Calculations on Ga2SiSe (I-42d) (+4.5% shear strain between [100] and [001]) with HSE06 yield a calculated band gap Eg of 1.52 eV.
Calculations on hexagonal lead(IV) sulfide (P6_3mc) (cell parameters taken from SnS2) with HSE06 yield a calculated band gap Eg of 0.77 eV.
With BEEF-vdW, we obtain for Zr2HgAl (Cmmm) a calculated band gap Eg of 0.00 eV.
Calculations on rhombohedral LaInS2 (R-3m) (-3% isotropic strain within the (0001) plane) with TASK yield a calculated band gap Eg of 2.49 eV.
Calculations on tetragonal ScVNO (P4/mmm) (cell parameters taken from LuVNO) with r2SCAN yield a calculated band gap Eg of 0.53 eV.
Calculations on tetragonal potassium uranate (I4/mmm) (+1% isotropic strain within the (100) plane) with DSH yield a calculated band gap Eg of 6.20 eV.
Calculations on trigonal Sc2SnN3 (P-3m1) with WC yield a calculated band gap Eg of 0.00 eV.
With PBEsol0, we obtain for Mg2MnIBr5 (Cm) (spins ferromagnetic) a calculated band gap Eg of 5.10 eV.
Calculations on orthorhombic Ti4Ga3Al (Pmm2) with MS-B86bl yield a calculated band gap Eg of 0.00 eV.
With PBEsol, we obtain for tetragonal Pb6Mg2TeSSe6 (I4mm) (cell parameters taken from Pb6Cd2TeSSe6) (remark: doubtful: the gap is so narrow that the bands may be crossed or inverted) a calculated band gap Eg of 0.07 eV.
Calculations on tetragonal Au2InBi (P4/mmm) (ε_[100] = -1.5%, uniaxial) with HSE06 yield a calculated band gap Eg of 0.00 eV.
With HSE06, we obtain for K2Li2SrP2 (R-3m) a calculated band gap Eg of 0.00 eV.